Simulation summary

Within DD-r2SCAN, a vacancy of C next to a vacancy of Si in 4H-SiC (P63mc) (in its lowest form at each charge) (remark: the spin is unsure; not checked against measurements) is found to have a lowest principal value of the elastic dipole (positive if it expands the crystal) (charge 0) of -5.3 eV, a middle principal value of the elastic dipole (positive if it expands the crystal) (charge 0) of -4.8 eV and a highest principal value of the elastic dipole (positive if it expands the crystal) (charge 0) of 4.9 eV.